Computed values

Au4In3Sn3Sb2 (space group R3m)
functional: OFR2
electronic DOS in a window of about ±0.4 eV centered on the Fermi energy: 0.433 states/eV per atom

HgVS2 (space group Pmc2_1), AFM, alternating (100) planes
functional: rVV10
electronic DOS in a window of about ±0.4 eV centered on the Fermi energy: 0.456 states/eV per atom
largest local spin magnetic moment μ_spin: 0.567 Bohr magnetons
ΔE with respect to the FM-initialized state: -2.22 meV per V atom